Calculated properties

RhPt5 (C2/m) by r²SCAN+SOC -> magnetocrystalline anisotropy constant 2.86 MJ/m³, MAE 1.6 meV per magnetic atom, magnetocrystalline anisotropy field μ₀H_A 19 T, magnetic hardness parameter √(K/(μ₀M_s²)) 4.89, BH_max limit 30 kJ/m³, spin magnetization μ₀M 0.39 T
KMnAsCl6 (P312) by HSE06 -> maximum absolute site-projected moment within Mn spheres 4.49 μB